BiSb3Te6 (R3m), temperature: 600, bands: hse06, carriers: electrons, doping: 19 by phonons at Γ and the response to a field (r2SCAN+rVV10) => static permittivity, as AMSET was given it 129.9, polar phonon's effective energy 17 meV
kawazulite (Bi2Te2Se), temperature: 300, bands: hse06, carriers: holes, doping: 19 by phonons at Γ and the response to a field (r2SCAN+D4) => static permittivity, as AMSET was given it 60.2, polar phonon's effective energy 18 meV